Simulation summary

Compound & Symmetry & Case & Theory & Remark & Result \\
\hline
clean Cu(111) & - & surface Cu atom (bonded to 9 Cu, and to O of the adsorbate; 0.1 Å above the adsorbate-free surface's top heavy atom) beside intact adsorbed PO(OMe)3, coverage 1.14 per nm² & PBEsol ΔSCF on r2SCAN+rVV10 geometries & its lab check passed, but had no case like this & Cu 2p3/2 binding energy (referenced to the Fermi level, calibrated to one measured line) 932.42 eV; Cu 2p3/2 core-level shift with respect to the substrate line -0.39 eV \\
argutite (germanium dioxide) & - & Ge-site Mo (Mo_Ge), charge 0, spin 1, about D2h symmetry, nucleus: O with 3 Ge at 1.87 to 1.92 Å, 3.46 Å from the atom with the most spin, mean of 4 alike & HSE06 hybrid DFT & - & ¹⁷O Fermi contact term -3.20 MHz; anisotropic ¹⁷O hyperfine coupling constant b (A∥ = a + 2b) -0.31 MHz; ¹⁷O nuclear quadrupole coupling e²Qq/h 8.03 MHz; EFG asymmetry parameter η 0.05; net unpaired spin inside the atomic Voronoi polyhedron 0.004 electrons; s-projected spin magnetization within the atom's PAW sphere 0.001 electrons \\
clean Al(111) & - & surface Al atom (bonded to 6 Al, and to N of the adsorbate; 0.4 Å above the adsorbate-free surface's top heavy atom; one of 3 alike) beside reacted Sn(NMe2)4 (split into C6H18N3Sn (on Al) and C2H6N (on Al)), coverage 0.91 per nm² & r2SCAN on r2SCAN+rVV10 geometries & other products may be lower & Bader charge on Al in the ground state 0.81 e; Bader charge on core-ionised Al, counting the hole's positive charge -0.36 e; initial-state ΔBE(Al 2p3/2) range across like atoms (max − min) 0.19 eV \\
excess Sn atom in non-crystalline ZrO2 & - & charge +4, mean over cells & r2SCAN meta-GGA & a learned potential made the glass & Bader charge of Sn at the start of migration 2.56 e; total magnetization at the starting point of the migration path 0.0 Bohr magnetons; distance from Sn to its nearest atom at the start of migration 2.01 Å; distortion energy of the amorphous matrix in the initial state of migration 7.36 eV \\
supported Pd_4 cluster on bare GaAs(110) & - & lowest flat-lying form & r2SCAN+rVV10 & an atom lies within the surface; the flat form isn't level & r_min(Pd-Pd) within the cluster 2.73 Å; shortest distance to a surface Ga atom 2.39 Å; cluster net charge from Bader analysis -0.90 e; sum of the Hirshfeld spin moments of the cluster atoms 0.0 Bohr magnetons; metal–support adhesion energy of the whole cluster, with the free cluster held in its adsorbed shape (positive if bound) 11.65 eV \\
bare (10-10)-oriented AlN surface & - & ordered monolayer of the thiol C6H5F9S (R-SH → RS* + H*, R = 1H,1H,2H,2H-perfluorohexyl, H* on a surface anion), 3.24 molecules per nm², 1 per cell & rev-vdW-DF2 & not checked against measurements & ΔE_rxn per molecule (vs uncoated surface + gas, negative if favourable) -3.50 eV; reaction energy per unit area relative to the uncoated surface and gas-phase molecules (negative = favorable) -11.3 eV/nm² \\
CH3CH(CH3)NCHCHNC(CH2)CH3 adsorbed on Ni/Si-terminated NiSi(010) (axes b < a < c) & - & - & rev-vdW-DF2 & - & adsorption-induced change in zero-point energy 0.08 eV; net Bader charge of the adsorbate -1.40 e; ΔWF on adsorption, 1.73 nm² per adsorbate -1.10 eV; highest harmonic vibrational frequency of the adsorbate 3051 cm⁻¹ \\
SiH2I2 adsorbed on Si-terminated PtSi(011) (axes b < a < c) precovered with 3.8 CH3 per nm² & - & 1.58 nm² cell & rev-vdW-DF2 & - & internal I-Si bond length of the adsorbate 2.46 Å; internal Si-H bond length of the adsorbate 1.49 Å \\
gas-phase dissociative ionization e⁻ + GaCl2(iPr-amd) → GaCl(iPr-amd)⁺ + Cl + 2 e⁻ & - & iPr-amd: N,N'-diisopropylacetamidinato & ωB97M-V//ωB97X-D3(BJ) & not checked against measurements & thermochemical threshold E_th(0 K) 10.42 eV \\
gaseous Ta(NtBu)Br & - & name: bromo(tert-butylimido)tantalum & binary-encounter-Bethe (BEB) theory on G0W0 levels//ωB97X-D3(BJ) & not checked against measurements; a ground state's spin is unsure; spin-contaminated & maximum total ionisation cross section by electron impact 24.1 Å²; electron energy at which the ionization cross section peaks 66 eV \\
niobium nitride (NbN) & Fm-3m, #225 & in uniaxial strain normal to (100), lateral lattice held & r2SCAN meta-GGA & in r2SCAN the structure is unstable, or nearly so, even before it's strained & P-wave modulus M at small strain 694 GPa \\
Sb2Te3 & R-3m & tetradymite structure, in shear on (0001) along [2-1-10], other stresses relaxed & r2SCAN+rVV10 & - & strain perpendicular to the slip plane at a shear strain of 5.7% 1.2 %; strain perpendicular to the slip plane at a shear strain of 6.1% 1.4 %; strain perpendicular to the slip plane at a shear strain of 7% 2.0 % \\
dissociation of adsorbed H2O2 into adsorbed OOH and H on the Ir(111) surface precovered with 1.9 MeCp ligands per nm² & - & 1.61 nm² cell & RPBE//rev-vdW-DF2 & any barrier to entering the layer is left out & saddle-point energy with respect to the gaseous reactant 0.50 eV \\
hexagonal La2O3 & P-3m1 & Si on La's site next to Sr on La's site, charge +1, spin 1/2, about C1 symmetry, nucleus: La with 7 O at 2.34 to 2.77 Å, 2.77 Å from the atom with the most spin & PBEsol on HSE06 geometries & a lower, rearranged state exists & net unpaired spin inside the atomic Voronoi polyhedron -0.005 electrons \\
a-InGaZnO (In:Ga:Zn = 2:3:1) & - & O atom (bonded to 2 Ga and 1 Zn; to 2 Ga and 2 Zn without the defect; 1.77 Å from the defect) at an O vacancy (charge 0; the missing O was bonded to 2 Ga and 1 Zn; nearest metals Ga at 0.9 Å, Ga at 2.0 Å, Zn at 2.2 Å, Zn at 2.9 Å and Ga at 3.2 Å) & HSE06 on r2SCAN geometries & such values missed their lab check; a learned potential made the glass; includes a lasting rearrangement of the glass; the sign means little, as η is near 1 & C_Q(¹⁷O) 3.79 MHz \\
V_O decorated with 2 F near the interface between SiO2 and the (11-20) face of 4H-SiC & - & 0.6 Å into the amorphous SiO2 from interface 1 & HSE06 hybrid DFT & one site in one model; one charge is only metastable; includes a wider rearrangement of the stack; its rebonding leaves an atom further out short of a bond; this method missed its lab check & E_t − E_v (+1/0), 4H-SiC -0.76 eV \\
NiAl & Pm-3m & in tension along [221], other stresses relaxed & r2SCAN meta-GGA & - & strain energy at 1% tensile strain 0.9 meV per atom; strain energy at 2.5% tensile strain 5.8 meV per atom; strain energy at 5% tensile strain 22.2 meV per atom; strain energy at 7.5% tensile strain 47.2 meV per atom \\
Al- and Ta-codoped o-HfO2 (Pca2₁), Al at 6.25% and Ta at 6.25% of the cation sublattice & - & (001) film at -2% biaxial strain, one quasi-random Hf28Al2Ta2O64 cell, uniform polarization reversal with oxygen crossing the cation planes, through Pbcm & DFT-LDA & not checked against measurements & energy barrier for polarization reversal 139.2 meV per formula unit; energy of the switched state referenced to the as-built state, dopants staying on the same sites 0.7 meV per formula unit; switched charge density along c divided by two (P_s) 71.2 μC/cm2 \\
the gas-phase oxidative addition Pt(CH3)2(cod) + Cl2 → Pt(CH3)2(cod)Cl2 & - & cod: 1,5-cyclooctadiene & ωB97M-V//ωB97X-D3(BJ) & - & Eckart tunneling correction factor for the highest transition state at 100 °C 1; Eckart tunneling correction factor for the highest transition state at 200 °C 1; Eckart tunneling correction factor for the highest transition state at 300 °C 1; Eckart tunneling correction factor for the highest transition state at 400 °C 1 \\
hydroxylated (-111) surface of monoclinic ZrO2 with 4.5 bridging OH groups per nm² & - & band of the bend of OH bonded to Hf and two Zr (the higher in wavenumber of 2 such; one mode per cell) at the reacting site before the step O-HfCl3* + H2O → O-HfCl2(OH)* + HCl (earlier: HfCl4 binds at O-H and loses Cl as HCl), 1.3 nm² cell & GGA-PBEsol & such values missed their lab check in r2SCAN+rVV10 & harmonic frequency 838 cm⁻¹ \\
Pd-substituted Ru(10-11) (one host atom replaced in the top layer) & - & - & RPBE on rescaled rev-vdW-DF2 geometries & the same calculation in rev-vdW-DF2 missed its lab check on pure metals & E_f(Pd_Ru) with respect to solid Pd and Ru -0.50 eV; energy change on moving the impurity to this site from an equivalent site 4.4 Å below the surface -1.03 eV \\
the reaction CH3C(O)CHCCH2* → CH3CCHCCH2* + O* on Al/Cu-terminated η2-CuAl(001) (axes b < c < a) & - & - & harmonic transition-state theory on r2SCAN+rVV10//rev-vdW-DF2 & the same calculation in rev-vdW-DF2 missed its lab check on barriers; the surface itself rearranges & log10 k_f(200 °C) in s⁻¹ 2.3; log10 k_f(300 °C) in s⁻¹ 4.0; log10 k_f(400 °C) in s⁻¹ 5.3; log10(k_rev/s⁻¹) at 300 °C, per site at unit coverages 2.4; log₁₀ of the surface reaction probability per collision from the gas phase at 300 °C 0.0 \\
all-amorphous HfO2-on-InGaZn4O7 stack & - & Hf on Zn's site with added H (charge +3; 3.5 Å into the amorphous InGaZn4O7 from the interface; nearest its centre are H at 1.5 Å, Hf at 1.5 Å and O at 1.9 Å) in a stack & PBEsol on HSE06 geometries & atoms' shifts narrowly missed their lab check; one small model of the interface; includes a wider rearrangement of the stack & O 1s ΔBE due to the defect (initial state, single atom, r = 3.5 Å from the defect centre) 0.19 eV; Ga 2p ΔBE due to the defect (initial state, single atom, r = 3.5 Å from the defect centre) 0.19 eV; Zn 2p ΔBE due to the defect (initial state, single atom, r = 3.7 Å from the defect centre) 0.45 eV; Zn 2p ΔBE due to the defect (initial state, single atom, r = 4.2 Å from the defect centre) 0.28 eV; O 1s ΔBE due to the defect (initial state, single atom, r = 4.4 Å from the defect centre) 0.39 eV \\
a free-standing (100) film of 6 cation layers cut from polar orthorhombic (Pca21) HfO2 & - & polar axis c, 1×2 cell, bare, doped with 1 Ta for Hf and 1 N for O per 51 Å² cell, dopants in the outermost cation layer & r2SCAN+rVV10 & not checked against measurements & closest Ta···N contact distance 1.91 Å; mean Δ(bond vector) far from dopants 0.01 Å \\
HfAl2O5 with an amorphous structure & - & reaction Al-O + H2 → Al-H + H-O of one molecule with one Al-O bond, at one 1.79 Å bond picked as typical, with the attacked Al bonded to 4 O, and the leaving O to 1 Al and 2 Hf at angles of 120° and 128° to the bond & r2SCAN+rVV10 & not checked against measurements; a learned potential made the glass; the search is unsure in glasses with a metal & energy of the unreacted molecule adjacent to the bond vs. the isolated molecule and guest-free glass 0.22 eV \\
pristine m-HfO2(-111) surface & - & band of the skeletal bend at N bonded to two C, Hf and Si (mixed with the skeletal bend at Si bonded to two C, N and O; one mode per cell) at the reacting site after the step SiMe2(NMe2)2 → SiMe2(NMe2)* + NMe2*, 1.3 nm² cell & r2SCAN+rVV10 & the product may have lower forms & portion of the band attributable to the stated motion 38 % \\
bare Ta(110) & - & surface Ta atom (bonded to 10 Ta, and to Cl of the adsorbate; level with the adsorbate-free surface's top heavy atom; one of 4 alike) beside intact adsorbed MoCl5, coverage 0.81 per nm² & r2SCAN on r2SCAN+rVV10 geometries & at best metastable, as a reacted form is lower & Bader charge on Ta in the ground state 0.02 e; Bader charge on core-ionised Ta, counting the hole's positive charge -0.66 e \\
Si–Ge bond cleavage in SiH2(OH)-GeH3 (a cluster model of SiGe) by HF together with H3O⁺ in aqueous solution & - & 3 further explicit waters, etchant at 1 mol/L, its parts already together, an alternative to the lowest path found, associative path & ωB97M-V/SMD//B3LYP-D4 & this method missed its lab check; ωB97M-V's barriers for Ge and SiGe are far above those from measured etch rates & Gibbs free energy barrier at 25 °C (largest rise from the reactants or any preceding minimum) 93.0 kJ/mol \\
a-InGaZnO (In:Ga:Zn = 3:2:1) & - & O atom (bonded to 1 In and 2 Ga at 1.81 to 2.09 Å), defect-free, quenched sample 4 & r2SCAN with semicore states & such values missed their lab check; a learned potential made the glass & C_Q(¹⁷O) 6.42 MHz \\
gaseous Fe2(C4H8S2)(CO)6 (C4H8S2 has SMILES CCC([S-])C[S-]) & - & from the crystal with space group P-1, 4 formula units per primitive cell, an ordered model of a disordered crystal & rev-vdW-DF2 & - & dipole moment magnitude 4.82 D; Fe-C bond length (avg.) 1.772 Å; Fe-S bond length (avg.) 2.242 Å; mean bridged Fe···Fe interatomic distance 2.507 Å \\
IGZO (InGaZnO4) & P2/m, #10 & O-site N complexed with Ga-site Sn (N_O–Sn_Ga), with its cations ordered, on the O site with 2 Ga + 2 Zn neighbours at a mean 2.03 Å, net spin 1 μB at charge +1 and 0 μB at charge 0, in a metastable form at charge 0 & DD-r2SCAN + one-dimensional multiphonon theory with HSE06 coupling & depends on where the coupling is taken; such values missed their lab check badly, and real capture can be far faster & hole capture cross section by direct multiphonon emission at 300 K for the defect in charge state 0 9.7e-18 cm² \\
V_Ga near the interface of SiO2 on polar GaN surfaces & - & 3.3 Å into the GaN from interface 1, the Ga face, (0001), of GaN against SiO2, at a site bonded to 4 N, Fermi level at the VBM of GaN, against α-Ga & HSE06 hybrid DFT & one site in one model; the defect moves or rebonds away from this site; not converged with the cell's size; a hybrid's energy for a metal is a doubtful reference; not checked against measurements & formation energy, charge state +4 5.20 eV \\